Calculated properties

Task: estimate the HSE06 on r2SCAN geometries result for an O atom (bonded to 2 In, 1 Ga and 1 Zn; to 2 In and 1 Ga without the defect; 3.08 Å from the defect) at interstitial H (charge -1; as a hydroxyl; nearest metals Ga at 2.4 Å, Ga at 2.5 Å, In at 2.6 Å, Ga at 2.7 Å and In at 2.9 Å) in amorphous In-Ga-Zn oxide (In:Ga:Zn = 2:3:1) (remark: such values missed their lab check; a learned potential made the glass; it may ionize in a larger cell; metals trap two of the electrons, and in HSE06 such forms are almost never as stable as charge +1).
Answer: quadrupole coupling C_Q of ¹⁷O 4.18 MHz

Task: estimate the r2SCAN+rVV10 result for Nb2 cluster adsorbed on monolayer WS2 (lowest-energy structure lying parallel to the surface).
Answer: shortest Nb-Nb distance within the cluster 2.42 Å, shortest distance to a surface S atom 2.28 Å, net Bader charge on the cluster 1.74 e, net Hirshfeld spin moment on the cluster 0.0 μB and adhesion energy against the free cluster frozen in this shape (positive if bound) 3.39 eV

Q: What does LAK on r2SCAN geometries give for a Ga atom (bonded to 4 O; 3.80 Å from the defect) at interstitial H (charge -1; as H on metal; nearest metals In at 1.7 Å, Ga at 2.6 Å, In at 2.7 Å, Ga at 2.8 Å and Zn at 2.8 Å) in amorphous indium gallium zinc oxide with an atomic ratio of In:Ga:Zn = 1:4:1 (remark: such values missed their lab check; a learned potential made the glass; usually not the lowest form at this charge)?
A: The quadrupole coupling C_Q of ⁷¹Ga is -12.5 MHz.

Q: What does harmonic transition-state theory on RPBE//rev-vdW-DF2 give for the reaction Al(CH3CH(CH2)CH3)(CH3O)* → Al(CH3O)* + CH3CH(CH2)CH3* on Al-terminated D023-ZrAl3(110)?
A: The log10 of the forward rate constant in s⁻¹ (200 °C) is 4.1, the log10 of the forward rate constant in s⁻¹ (300 °C) is 5.6, the log10 of the forward rate constant in s⁻¹ (400 °C) is 6.7 and the log10 of the backward rate constant in s⁻¹ (300 °C, per site at unit coverages) is 11.8.

Q: What does r2SCAN+rVV10 give for the band of the antisymmetric Ru-N stretch of NH2 bonded to two Ru (2 modes per cell) at the reacting site after the step N2H4 → NH2* + NH2* (N2H4 dissociates at its N-N bond) on clean Ru(0001) (lateral cell size 1.0 nm²) (remark: the product may have lower forms)?
A: The mean length of the stretching bonds is 2.114 Å and the Cartesian force constant between the bond's two atoms (along the bond) is 6.9 eV/Å².

Q: What does PBEsol on rescaled r2SCAN geometries give for a substrate-free layer, 1.19 nm thick, parallel to the (101) plane of tetragonal MoSi2 [I4/mmm, no. 139] (12 atomic planes, both sides ending in Si 0.99 Å above the adjacent Mo plane as cut, ordered Cl overlayer adsorbed on the upper side at 7.4 atoms nm⁻², current in the [1-1-1] direction at 300 K) (remark: not checked against measurements; the adsorbed atoms are so close that they probably repel and overlap)?
A: The ballistic conductance per width is 3.50 G₀/nm, the ballistic conductance per cross-sectional area is 0.230 ×10¹⁵ S/m², the ratio to the bulk's ballistic conductance per area is 1.48, the ratio to the bulk's conductivity (at the same constant relaxation time) is 0.799 and the ratio to the clean film's ballistic conductance (along the same crystal direction) is 0.554.

Task: estimate the DFT-HSE06 result for an As vacancy near the interface of Al2O3 on cation-terminated In0.5Ga0.5As(001) (2.0 Å into the In0.5Ga0.5As from interface 1, the upper cation-terminated (001) face of In0.5Ga0.5As against Al2O3, at a site bonded to 2 Ga + 2 In) (remark: one site in one model; one charge is only metastable; includes a wider rearrangement of the stack; not converged with the cell's size; this method missed its lab check; includes rebonding).
Answer: vertical level above valence band of In0.5Ga0.5As (charge -2 to -3) 1.32 eV, relaxation energy after the vertical transition (charge -2 to -3) 0.05 eV, vertical level above valence band of In0.5Ga0.5As (charge -3 to -2) 1.00 eV, relaxation energy after the vertical transition (charge -3 to -2) 0.27 eV and mass-weighted displacement ΔQ between the charge states (-2/-3) 5.1 amu^½ Å

Task: estimate the rev-vdW-DF2//r2SCAN+rVV10 result for the reaction O-H* + SnBr4 → O-SnBr3* + HBr (first ligand exchange) on hydroxylated wurtzite ZnO(0001), with 5.6 bridging OH per nm² (1.08 nm² cell) (remark: r2SCAN+rVV10 missed its lab check on barriers; a higher saddle may lie on the way; the path ends above the lowest product, and the step's own rise may be far lower; the polar slab has an unscreened field; the saddle covers only a later part of the step; the saddle may be that of another motion).
Answer: overall barrier (largest rise from any state to a later one, desorption included) 2.41 eV

Q: What does LAK on r2SCAN geometries give for InGaZnO4 (R3m) with Ti on 25% of the Zn sites (3.1×10²¹ cm⁻³) (crystal with Ga and Zn in separate layers, periodic array of neutral dopants, at the undoped r2SCAN lattice, site symmetry m, no spin-orbit coupling) (remark: not checked against measurements; another form is close in energy, and other methods may prefer it)?
A: The band velocity relative to the undoped band's (corrected for the array's band folding, at the Fermi surface) is 0.98, the spectral weight kept by the unfolded band (at the Fermi surface) is 93 %, the share of the band on Ti (at the Fermi surface) is 3.3 % and the share of the band on the replaced atom before doping (at the Fermi surface) is 2.0 %.

Q: What does LAK on r2SCAN geometries give for an O atom (bonded to 4 In; 2.60 Å from the defect) at interstitial H (charge -1; as H on metal; nearest metals In at 1.9 Å, In at 1.9 Å, In at 2.4 Å, In at 3.1 Å and In at 3.2 Å) in amorphous ternary oxide containing indium and gallium in a mole ratio of 3 to 1 (remark: such values missed their lab check; a learned potential made the glass; usually not the lowest form at this charge)?
A: The quadrupole coupling C_Q of ¹⁷O is -2.39 MHz.

Q: What does r2SCAN+rVV10 give for a gain peak (mostly the Si-H stretch of SiH2 bonded to two O; the lower in wavenumber of 2 such) in the infrared difference spectrum (after less before, reacting groups only, field normal to the surface, 20 cm-1 line width) of the step O-H* + O-SiH2(NEt2)* → (O)2SiH2* + HNEt2 (earlier: SiH2(NEt2)2 binds at O-H and loses NEt2 as HNEt2) on amorphous InGaZnO4 surface with 6.9 OH groups per nm² (lateral cell size 1.2 nm²) (remark: such values missed their lab check in r2SCAN+rVV10; one small patch, and a learned potential made the glass; the product may have lower forms)?
A: The harmonic wavenumber is 2107 cm-1.

Task: estimate the r2SCAN molecular dynamics result for the recoil ejection of F from the surface of amorphous HfO2 with 6.7 OH per nm², then modified (OH replaced by F: 3.3 per nm²) (kick along the outward normal to the F atom, which has 2 F-Hf bonds to the surface and lies 1.93 Å below the highest atom, 1.19 nm² cell at 0 K, one trajectory after a recoil of 9.932 eV) (remark: the fragment may still share charge with the slab where its flight was stopped; a learned potential made the glass).
Answer: rise of the F (at 5.42 fs) 0.54 Å, rise of the F (at 11.14 fs) 1.08 Å, rise of the F (at 16.38 fs) 1.52 Å, rise of the F (at 23.51 fs) 2.05 Å, rise of the F (at 31.67 fs) 2.58 Å and rise of the F (at 39.13 fs) 3.02 Å